Computed values

| Compound | Space group | Theory | Formation energy from the elements [eV atom⁻¹] |
|---|---|---|---|
| AlTiN2 | R-3m | DFT (r2SCAN) | -1.57 |
| rhombohedral LiGeCl3 | No. 148 | DFT (r2SCAN) | -1.32 |
| rhombohedral Sr3Pd2Bi2S | No. 166 | DFT (r2SCAN) | -1.18 |
| orthorhombic TaGe2 | No. 63 | r²SCAN+rVV10 | -0.02 |